Simulation summary

the reaction Ru(C2H5)Cp(CO)2* → RuCp(CO)2* + C2H5* on Ru(10-15) precovered with 8.9 O per nm², 1.69 nm² cell; harmonic transition-state theory on rev-vdW-DF2 (remark: this method missed its lab check on clean surfaces' barriers; the layer rearranges into a higher form than its reference, and a lower one may exist; the layer has a lower arrangement that the search missed; the program warned about an electronic state; the search may have missed a lower arrangement of the layer; may be too fast, as any rise to the separated fragments isn't counted); decadic logarithm of the forward rate coefficient in s⁻¹ at 200 °C: 2.5; decadic logarithm of the forward rate coefficient in s⁻¹ at 300 °C: 4.6; decadic logarithm of the forward rate coefficient in s⁻¹ at 400 °C: 6.0
the reaction SiCl3OCH(CH2N(CH3)2)(CH3)* → SiCl2OCH(CH2N(CH3)2)(CH3)* + Cl* on Ni/Si-terminated NiSi(010) (axes b < a < c); harmonic transition-state theory on rev-vdW-DF2 (remark: this method missed its lab check on barriers; the surface itself rearranges; it probably has a faster way to split; DFT didn't follow the whole path); decadic logarithm of the forward rate coefficient in s⁻¹ at 200 °C: 5.5; decadic logarithm of the forward rate coefficient in s⁻¹ at 300 °C: 6.7; decadic logarithm of the forward rate coefficient in s⁻¹ at 400 °C: 7.5; log10 of the reverse reaction rate per site in s⁻¹ at unit coverages and 300 °C: -4.8; log10 of the probability of reaction per surface impingement from the gas at 300 °C: -0.5
surface reaction CH3CCH_ads → CH2CCH_ads + H_ads on single-crystal Rh(100); harmonic transition-state theory on rev-vdW-DF2 (remark: this method missed its lab check on barriers); decadic logarithm of the forward rate coefficient in s⁻¹ at 200 °C: 7.8; decadic logarithm of the forward rate coefficient in s⁻¹ at 300 °C: 8.6; decadic logarithm of the forward rate coefficient in s⁻¹ at 400 °C: 9.1; log10 of the reverse reaction rate per site in s⁻¹ at unit coverages and 300 °C: 8.1; log10 of the probability of reaction per surface impingement from the gas at 300 °C: 0.0
HCOOH* → CHOH* + O* on EtCp-precovered Ir(211) (1.6 EtCp/nm²), 1.82 nm² cell; harmonic transition-state theory on optB88-vdW//rev-vdW-DF2 (remark: the same calculation in rev-vdW-DF2 missed its lab check on clean surfaces' barriers); decadic logarithm of the forward rate coefficient in s⁻¹ at 200 °C: 5.6; decadic logarithm of the forward rate coefficient in s⁻¹ at 300 °C: 6.8; decadic logarithm of the forward rate coefficient in s⁻¹ at 400 °C: 7.7; log10 of the reverse reaction rate per site in s⁻¹ at unit coverages and 300 °C: 1.1
Al(CH3CH(CH2)CH3)F* ⟶ Al(CH3CH(CH2)CH3)* + F* over the Al termination of D023-type ZrAl3(110); harmonic transition-state theory on RPBE//rev-vdW-DF2; decadic logarithm of the forward rate coefficient in s⁻¹ at 200 °C: 9.8; decadic logarithm of the forward rate coefficient in s⁻¹ at 300 °C: 10.4; decadic logarithm of the forward rate coefficient in s⁻¹ at 400 °C: 10.8; log10 of the reverse reaction rate per site in s⁻¹ at unit coverages and 300 °C: 11.5
SiH3N(CH3)2* → N(CH3)2* + SiH3* step on Si-terminated tetragonal-phase WSi2(112) at an W pre-coverage of 18.5 nm⁻², 1.24 nm² cell; harmonic transition-state theory on r2SCAN+rVV10//rev-vdW-DF2 (remark: the same calculation in rev-vdW-DF2 missed its lab check on clean surfaces' barriers; a pose with a barely broken bond is lower; an adsorbed state may be short-lived; it may split as it lands; the barrier may be too high, as the path starts above the reactants' lowest state; the layer is metastable; may be too fast, as any rise to the separated fragments isn't counted; further bonds break past the saddle); decadic logarithm of the forward rate coefficient in s⁻¹ at 200 °C: 1.5; decadic logarithm of the forward rate coefficient in s⁻¹ at 300 °C: 3.5; decadic logarithm of the forward rate coefficient in s⁻¹ at 400 °C: 4.9
reaction HfCp2* → Hf(cyclo[CCHCHCHCH])(Cp)* + H* on Hf/N-terminated HfN(100); harmonic transition-state theory on r2SCAN+rVV10//rev-vdW-DF2 (remark: the same calculation in rev-vdW-DF2 missed its lab check on barriers); decadic logarithm of the forward rate coefficient in s⁻¹ at 200 °C: 6.2; decadic logarithm of the forward rate coefficient in s⁻¹ at 300 °C: 7.4; decadic logarithm of the forward rate coefficient in s⁻¹ at 400 °C: 8.2; log10 of the reverse reaction rate per site in s⁻¹ at unit coverages and 300 °C: -2.1
hydrogen loss from adsorbed CH3CCH3 (CH3CCH3* → CH3CCH2* + H*) on the Mo/Si-terminated (110) slab of tetragonal MoSi2; harmonic transition-state theory on r2SCAN+rVV10//rev-vdW-DF2 (remark: the same calculation in rev-vdW-DF2 missed its lab check on barriers); decadic logarithm of the forward rate coefficient in s⁻¹ at 200 °C: 5.4; decadic logarithm of the forward rate coefficient in s⁻¹ at 300 °C: 6.7; decadic logarithm of the forward rate coefficient in s⁻¹ at 400 °C: 7.6; log10 of the reverse reaction rate per site in s⁻¹ at unit coverages and 300 °C: 5.9